DFT results

[HSE06] Pr₅InAs₄ (space group Cmcm) (remark: 4f levels left out): calculated band gap = 0.00 eV
[r²SCAN+rVV10] Li₃Zr₂Ir₄Te₁₂ (space group Pm): energy of formation = -0.68 eV/atom
[r2SCAN] TlScHfSe₄ (100) surface (space group Pnma): surface energy = 0.40 J/m2
[the study of doping limits (r²SCAN+rVV10, against HSE06's band edges)] CuIn₂AsTe₂ (space group I-4m2): n-type doping limit below the conduction-band bottom = -0.13 eV, p-type doping limit above the valence-band top = -0.06 eV, higher doping limit = -0.06 eV
[r2SCAN] PdSn₄ (10-12) surface (space group P3₁21): work function = 4.37 eV
[r²SCAN+rVV10] Al₃C (space group R-3m): bulk modulus = 124 GPa
[HSE06, as a correction to r²SCAN+rVV10] InCl (010) surface (space group Cmcm): ionisation energy by HSE06 = 4.29 eV, electron affinity by HSE06 at the most stable face = 2.90 eV
[DD-r²SCANH with spin-orbit coupling] ReTeSeCl₄ (space group I-4): excess of the least direct gap over the band gap by DD-r2SCANH = 0.00 eV